DFT results

compound; system; theory; remark; C_Q(¹⁷O) [MHz]
amorphous InGaZnO4 with a low mass density of 4.75 g cm⁻³; "O atom (bonded to 1 In, 1 Ga and 1 Zn; 2.95 Å from the defect) at interstitial H (charge -1; as H on metal; nearest metals Zn at 1.7 Å, In at 2.1 Å, Zn at 2.9 Å, In at 2.9 Å and Ga at 3.3 Å)"; HSE06 on r2SCAN geometries; "such values missed their lab check; a learned potential made the glass; usually not the lowest form at this charge"; 4.70